zirconium nickel platinum germanide (Zr4NiPt3Ge4) (space group Pm, No. 6) was studied in DFT (r2SCAN), where its shortest distance from Pt to its first shell of neighbours equals 2.507 Å and its longest distance from Pt to its first shell of neighbours equals 3.189 Å.